## γ-NaFeO₂, T = 300 K
r²SCAN+U results
frequency at which the normalised accumulated lattice thermal conductivity reaches 50%: 50 cm^-1
frequency at which the normalised accumulated lattice thermal conductivity reaches 90%: 160 cm^-1

## monoclinic KGdW₂O₈, T = 300 K
r²SCAN results
frequency at which the normalised accumulated lattice thermal conductivity reaches 50%: 51 cm^-1
frequency at which the normalised accumulated lattice thermal conductivity reaches 90%: 327 cm^-1